Ga4CuPt2Ba [R-3m, #166] by HSE → calculated electronic band gap 0.00 eV
CuPdZrMg [F-43m, #216] by PET-OMat-S (machine-learned potential) → B0 109 GPa
MnLa2MgO6 [R-3, #148], (11-20) surface, 8.2 Å film by HSE → mean NN distance 1.968 Å, z_max − z_min of the slab's atomic positions 7.463 Å, closest atom–atom distance 1.771 Å
ordered InTe0.5S0.5 [Pmn2_1, #31], (110) surface, 15.6 Å film by GGA-PBEsol → calculated minimum direct band gap 1.026 eV
Ba2ZnSn [P21/m], Ge substituting for Sn, 1 in 8 by r²SCAN → unit-cell parameter a 7.046 Å, lattice constant b 4.799 Å, lattice constant c 9.475 Å, average nearest-neighbor distance at the 2-coordinate dopant site 2.777 Å, relative variation of the volume per atom -1.137 %
Ni2TaTe3 [P2_1/m, #11], nanosheet, 1 layer by MS1 → electron work function 4.58 eV
AuPd3YB [P-31m, #162] by HSE → density of states within about 0.4 eV of the Fermi energy 0.307 states/eV per atom
Pb2As3O6Br [P2_1/m, #11] by HISS → calculated maximum gap around the Fermi energy 4.886 eV, calculated occupied-unoccupied gap 4.886 eV
In2Rh [P-62m, #189] by HSE → calculated electronic band gap 0.00 eV
FeTa4P [P4/mcc, #124], nickel substitutional on iron (Ni_Fe), 1 in 4 by r²SCAN+rVV10 → substitutional energy -0.92 eV
rhombohedral GaLaO3, silver substitutional on gallium (Ag_Ga), 1 in 8 by MS-PBEl (remark: doubtful: it includes the strain energy of another functional's geometry) → substitutional energy 5.71 eV
ZrAuGa, (11-20) film, about 9 Å thick, with Ag for the outermost Au by HSE → electron work function 4.39 eV
CdGePAs [Cc, #9], (010) surface, 4.1 Å film by GGA-PBEsol → CBM depth below vacuum 4.39 eV
RaCa2Sb2 [P-3m1], (11-20) surface, 10.3 Å film by r²SCAN → E_surf 0.62 J m-2
TaVFe [P4/nbm] by r²SCAN → density of states within about 0.4 eV of the Fermi energy 1.235 states/eV per atom
SrZrO3 [C2/m], neutral Sr vacancy, 40-atom cell by DSH → calculated maximum gap around the Fermi energy 2.725 eV, calculated occupied-unoccupied gap 0.253 eV, net magnetic moment of the simulation cell (spin only) 2 Bohr magnetons, maximum site-projected spin moment 0.741 Bohr magnetons
SnPd2Sc2 [P4/mbm, #127], (100) surface, 3.7 Å film by MS1 → calculated electronic band gap 0.00 eV
Tl4KBr5 [Immm, #71], selenium substitutional on bromine (Se_Br) (site 1 of 3), 1 in 15 by r²SCAN → substitutional energy 2.46 eV
GaSc2YC [P4/mmm, #123] by GGA-PBEsol → C33 226.7 GPa, C44 67.17 GPa, Hill-averaged Poisson ratio 0.182, polycrystalline longitudinal sound velocity 6.712 km/s, vt (polycrystal) 4.185 km/s, Debye temperature derived from elastic moduli 514.3 K
Cr3WV2 [Cmmm, #65], (100) surface, 6.2 Å film by r²SCAN → E_surf 3.45 J m-2
PbTl4Te3 [I4/mcm, #140], bromine substitutional on tellurium (Br_Te) (8-fold site), 1 in 12 by r²SCAN (remark: doubtful) → substitutional energy -0.43 eV
Y8GeAs3Te4 [R-3m, #166], selenium substitutional on tellurium (Se_Te) (site 1 of 2), 1 in 8 by GGA-PBEsol → density of states within about 0.4 eV of the Fermi energy 0.321 states/eV per atom
Zn3WZr4 [P4/mmm, #123], (110) surface, 4.7 Å film by GGA-PBEsol → density of states within about 0.2 eV of the Fermi energy 1.094 states/eV per atom
Al3Ru6TaTi2 [P-3m1, #164], neutral aluminum vacancy (V_Al) (site 1 of 2), 36-atom cell, from the pure elements by SCAN+rVV10 (remark: doubtful: it includes the strain energy of another functional's geometry) → ΔEf 5.95 eV
La2Pd5Si2 [P4/mmm], neutral Pd-on-La antisite (12-fold site), 36-atom cell, from the pure elements by BEEF-vdW (remark: doubtful: it includes the strain energy of another functional's geometry) → ΔEf 2.28 eV
Cu10Sn3 [P63/m], Mn substituting for Cu (site 1 of 4), 1 in 20 by LDA → substitutional energy 1.04 eV
AgPdYMg [F-43m, #216], (110) surface, 12.0 Å film by v2-sregTM → electron work function 3.47 eV
PtNi2Cu3 [P3m1], (11-20) surface, 5.2 Å film by HSE → density of states within about 0.2 eV of the Fermi energy 0.264 states/eV per atom, spin polarisation of the electronic states near the Fermi level -16.03 %, maximum site-projected spin moment 1.059 Bohr magnetons
ordered YTe0.5Se0.5 [P4mm, #99], bromine substitutional on tellurium (Br_Te), 1 in 8 by r²SCAN → unit-cell parameter a 4.116 Å, lattice constant c 6.278 Å, average nearest-neighbor distance at the 6-coordinate dopant site 3.030 Å, relative variation of the volume per atom -0.971 %
MgZn3Ge2O8 [R-3m] by evGW0@r²SCAN → calculated electronic band gap 4.35 eV
Al3CuRu [I4mm, #107], (110) surface, 4.4 Å film by GGA-PBEsol → E_surf 1.51 J m-2
Sn6Cu5Au [R-3, #148], (11-20) surface, 7.2 Å film by HSE (remark: doubtful: it includes the strain energy of another functional's geometry) → E_surf 0.84 J m-2